First-principles data

Au2Pt7 [P-31m] / LDA / incompressibility: 281 GPa
Rb2MgIBr3 [Immm], at 6 gigapascals / M05-2X / calculated E_gap: 7.50 eV
δ-Al3Ni2 [P-3m1] / rSCAN / calculated E_gap: 0.00 eV
BaZrN2 [R-3m] / BEEF-vdW / electronic DOS in a window of about ±0.2 eV centered on the Fermi energy: 0.136 states/eV per atom
Mn5Ge2 [C2/c] / HSE06 / net spin moment: 2.74 μB per atom; vs measured: Mn5Ge2 (κ, low-temperature phase): saturation moment per atom 0.14 μB (100 K, N-type ferrimagnet, compensation point 395 K)
Ti6CSe2 [C2/m], (001) biaxial strain, ε = -1.2% / LDA / electronic DOS in a window of about ±0.2 eV centered on the Fermi energy: 0.707 states/eV per atom
ScCuOS [R-3m] / PBEsol / calculated direct gap Eg,dir: 1.637 eV
LaCu5 [F-43m] / optB86b-vdW / electronic DOS in a window of about ±0.2 eV centered on the Fermi energy: 0.501 states/eV per atom